Calculated properties

When a Ru atom (bonded to 4 O, and to O of the surface) of intact adsorbed RuO4 on bare hexagonal La2O3(0001) (coverage 0.83 per nm²) is calculated with r²SCAN ΔSCF on r²SCAN+rVV10 geometries (remark: not checked against measurements; less sure for a transition metal in a compound), the ΔBE_initial(Ru 3d5/2) vs. Ru bonded to 4 O in RuO$_{4}$(g) is -0.83 eV.